Simulation summary

crystal	space group	system	theory	result	measured
AlTaO4 (aluminum tantalate)	C2/m, no. 12	-	r2SCAN	theoretical bandgap 4.7 eV	-
GeS4Zn2	I-42m, no. 121	-	an optimally tuned hybrid (PBE-based, with a spin-orbit correction)	theoretical E_g,dir − E_g,fund (OT hybrid functional) 0.00 eV	-
CrMnN2	P4/mmm, no. 123	-	r2SCAN	largest local moment 3.33 μ_B; saturation magnetic polarisation J_s 0.00 T; absolute DOS spin polarization at E_F 0.00 %; energy advantage of parallel spin alignment over the best alternative arrangement -133 meV per magnetic atom	-
Ti3O5 (trititanium pentoxide)	Cmcm, no. 63	-	r2SCAN+U with independent particles and r2SCAN+U's gap, at long wavelengths	static birefringence Δn (IPA) 1.055; index of refraction n(λ → ∞) at the independent-particle level 2.97	refractive index = 2.32 (anosovite, at 589 nm, greatest principal value)
TlGeS	P-3m1	-	HSE06	theoretical minimum direct energy gap 0.66 eV	-
Be4PoTe3	P-43m, no. 215	temperature: 300	Boltzmann equation in PET-MAD, on a structure that the potential relaxed and DFT didn't	coherence fraction κ_C/κ_L at 300 K (MLIP, BTE) 0.68 %; 4-phonon scattering normalised by total scattering for heat-transporting modes at 300 K (phonon Boltzmann equation, MLFF) 12.6 %; MLIP-BTE mean free path Λ_50 at 50% thermal conductivity accumulation at 300 K 175.6 nm; BTE-calculated a-axis lattice thermal conductivity κ_L at T = 300 K using a machine learning potential (MLP) 39.90 W/(m·K); κ_ph,b (300 K, MLIP + BTE) 39.90 W/(m·K); c-axis κ_lat at 300 K from Boltzmann transport with a machine-learned force field 39.90 W/(m·K)	-
Hf5Mg3N8	R-3m, no. 166	-	r2SCAN	spectral width of the transparent region above the lowest plasmon frequency 1.27 eV; spectral width of the hyperbolic region 0.00 eV; CIE 1976 a,b chroma 32; lightness in CIE L*a*b* colour space 30; color coordinate a* 20; b* -25	-
Ni2PdSn4	R-3m, no. 166	-	r2SCAN	formation enthalpy -0.3 eV atom⁻¹	-
Li2O17Sr8	I4/mmm, no. 139	-	HSE06, on the structure from r2SCAN, of the electrons alone, at long wavelengths	HSE06-calculated refractive-index anisotropy Δn 0.097; HSE06 refractive index 1.729	-
O5Sb2Si	Cmc2_1, no. 36	-	r2SCANh	low-frequency dielectric constant 18	-
Mg2ZnIn2GaAs3Se3	Pmm2	-	r2SCAN	K_0 57 GPa	-
LiNaTe2Zn	P3m1, no. 156	-	r2SCAN	hydrostatic piezoelectric strain constant 4.3 pC/N; lowest principal piezoelectric d coefficient (E ∥ polar axis) -1.4 pC/N; maximum shear piezoelectric coefficient 24.0 pC/N; maximum thickness-shear electromechanical coupling coefficient k² 5.7 %	-
Bi2PbS4	R-3m, no. 166	-	r2SCAN+rVV10	modulus of elasticity in shear 23 GPa; Young's modulus E 58 GPa	-
BaO4Zn3	Cmc2_1, no. 36	-	HSEsol	V/N 13 Å³ per atom	-
orthorhombic lutetium manganite	-	-	r2SCAN+U	mass per unit volume 8.38 g/cc; energy relative to competing phases 34 meV per atom	-
B2Hf4N3	P-3m1, no. 164	-	r2SCAN	formation enthalpy -1.6 eV atom⁻¹	-